Calculated properties

According to r2SCAN on r2SCAN+rVV10 geometries, a Cl atom (bonded to Si of the surface) of reacted GeCl4 (split into Cl3Ge (on Si) and Cl (on Si)) on Si(100)-(2×1) slab with one OH at the same end of every dimer in a row and one H at the opposite end (coverage 0.85 per nm²) (remark: the surface is metastable, as it has a lower form; includes a rearrangement of the slab; other products may be lower) has a Bader atomic charge q(Cl) in the electronic ground state of -0.77 e, a Q_Bader of Cl (final state, incl. core-hole charge) of -0.03 e and a change in adsorbate Bader electron population from the ground state to the core-hole state (overestimates electron transfer) of 0.17.
At the r2SCAN on r2SCAN+rVV10 geometries level, a Cl atom (bonded to Hf; one of 2 alike) of intact adsorbed HfCl4 on hydroxylated (-111) surface of monoclinic HfO₂ (2.3 terminal OH/nm², 2.3 bridging OH/nm², 2.3 H₂O/nm²) (coverage 0.76 per nm²) (remark: a bond of the surface opens) shows a Bader atomic charge q(Cl) in the electronic ground state of -0.64 e, a Q_Bader of Cl (final state, incl. core-hole charge) of 0.08 e, a change in adsorbate Bader electron population from the ground state to the core-hole state (overestimates electron transfer) of 0.19 and a difference between the highest and lowest initial-state Cl 2p3/2 shifts of like atoms of 0.09 eV.
According to r2SCAN on r2SCAN+rVV10 geometries, a Cl atom (in Cl3Si; bonded to Si) of the adsorbed product of the step SiCl3* → SiCl2* + Cl* (earlier: Si2Cl6 dissociates at its bond to SiCl3; SiCl3 = trichlorosilyl) on bare, unpassivated (100) TiN (coverage 0.86 per nm²) (remark: the program warned about the relaxation's electronic state; the product may have lower forms; a charge-transfer final state, so the main line may lie higher) has a Q_Bader of Cl (final state, incl. core-hole charge) of -0.05 e and a change in adsorbate Bader electron population from the ground state to the core-hole state (overestimates electron transfer) of 0.61.
According to r2SCAN meta-GGA, an added chlorine atom in amorphous Ru₈₀P₂₀ (in one cell, at the most stable site, with nearby atoms Ru 2.30, Ru 2.30, Ru 2.37, Ru 2.37, Ru 2.59, Ru 2.93 Å away) (remark: a learned potential made the glass) has a partial charge on chlorine from Bader analysis of -0.51 e, an estimated partial volume per Cl atom of 16.5 Å3 and a largest displacement of any host atom (here Ru) of 1.26 angstrom.
At the r2SCAN on r2SCAN+rVV10 geometries level, a Cl atom (bonded to B; accepting 2 H bonds from N; one of 3 alike) of intact adsorbed BCl3 on β-Si3N4(10-10) with 4.5 NH2 and 4.5 NH per nm² (coverage 0.76 per nm²) shows a Bader atomic charge q(Cl) in the electronic ground state of -0.72 e, a Q_Bader of Cl (final state, incl. core-hole charge) of 0.02 e, a change in adsorbate Bader electron population from the ground state to the core-hole state (overestimates electron transfer) of 0.13 and a difference between the highest and lowest initial-state Cl 2p3/2 shifts of like atoms of 0.36 eV.
At the r2SCAN on r2SCAN+rVV10 geometries level, a Cl atom (bonded to W; Cl-W 2.30 Å) of intact adsorbed WCl5 on uncovered (111) face of CoSi₂ with a terminal silicon–cobalt–silicon trilayer (coverage 0.91 per nm²) (remark: may be in another magnetic state; at best metastable, as a reacted form is lower) shows a Bader atomic charge q(Cl) in the electronic ground state of -0.49 e, a Q_Bader of Cl (final state, incl. core-hole charge) of 0.01 e and a change in adsorbate Bader electron population from the ground state to the core-hole state (overestimates electron transfer) of 0.72.
According to r2SCAN meta-GGA, diffusion of interstitial chlorine in RhSi (#62) (at rest Cl takes a site of Si and pushes that atom out, at the highest saddle for diffusion along [010], Cl next to 3 Si and 2 Rh, host Si displaced off the lattice sites) has a q_Bader(Cl) of -0.91 e and a volume of the Cl atom's Bader basin of 14.7 Å3.
At the r2SCAN meta-GGA level, an added Cl atom (bonded to 2 Al at 2.22 to 2.49 Å and 1 Mo at 2.48 Å; 2.2 Å into the amorphous Al2O3 from the electrode's outer plane) at interstitial Cl (2.2 Å into the amorphous Al2O3 from the electrode's outer plane) in a stack of amorphous Al₂O₃ capacitor with Mo(110) electrodes and 6.2 excess O atoms per nm² (remark: one small model of the interface; the stack has a lower, rebuilt form; includes a wider rearrangement of the stack) shows a net atomic charge of Cl from Bader analysis of the ground state of -0.85 e and a number of electrons gained by the core-ionized atom in bands within ~1 eV of EF of 0.00.
According to r2SCAN on r2SCAN+rVV10 geometries, a Cl atom (bonded to 3 Ta of the surface) of reacted SiMe3Cl (split into C2H6Si (on Ta), CH3 (on Ta) and Cl (on Ta)) on bare θ-TaN(0001), ending in Ta (coverage 1.12 per nm²) (remark: the surface is metastable, as it has a lower form; other products may be lower) has a Bader atomic charge q(Cl) in the electronic ground state of -0.73 e, a Q_Bader of Cl (final state, incl. core-hole charge) of -0.19 e and a change in adsorbate Bader electron population from the ground state to the core-hole state (overestimates electron transfer) of 0.58.
According to r2SCAN on r2SCAN+rVV10 geometries, a Cl atom (in Cl3Hf; bonded to Hf) of the adsorbed product of the step HfCl4 → HfCl3* + Cl* on bare Ta(110) (coverage 0.81 per nm²) (remark: the product may have lower forms) has a Bader atomic charge q(Cl) in the electronic ground state of -0.65 e.
At the r2SCAN on r2SCAN+rVV10 geometries level, a Cl atom (in BCl; bonded to B) of the adsorbed product of the step O-H* + O-BCl2* → (O)2BCl* + HCl (earlier: BCl3 binds at O-H and loses Cl as HCl) on amorphous InGaZnO₄ surface with OH at an areal density of 6.9 nm⁻² (coverage 0.86 per nm²) (remark: one small patch, and a learned potential made the glass; the surface is metastable, as it has a lower form; the product may have lower forms) shows a Bader atomic charge q(Cl) in the electronic ground state of -0.74 e, a Q_Bader of Cl (final state, incl. core-hole charge) of 0.04 e and a change in adsorbate Bader electron population from the ground state to the core-hole state (overestimates electron transfer) of 0.22.
According to r2SCAN meta-GGA, Cl migration by the interstitial mechanism in V2AlC (P63/mmc) (at the highest saddle for diffusion in three dimensions, Cl next to 6 V, host C displaced off the lattice sites) has a q_Bader(Cl) of -1.12 e and a volume of the Cl atom's Bader basin of 14.0 Å3.